{"compound": "Ca3La2", "space_group": "R-3m", "system": "(11-20) surface, 3.7 Å film", "method": "PBEsol", "DOS near EF (about ±0.2 eV) [states/eV per atom]": 1.830}